DFT results

When a C atom (in CH3; bonded to 3 H, and to Si of the surface) of reacted GaMe (split into GaHO (with OH from the slab, with no bond to the surface) and CH3 (on Si)) on α-cristobalite SiO2(101) surface with 4.9 single silanol groups per nm² (coverage 0.61 × 10¹⁴ cm⁻²) is calculated with r2SCAN on r2SCAN+rVV10 geometries (remark: other products may be lower), the Bader charge on C in the ground state is -0.80 e, the q_Bader(C) with the core hole (hole charge included) is -1.46 e and the Bader electron gain ΔN of the adsorbate in response to core ionization (overestimates the transferred charge) is 0.21.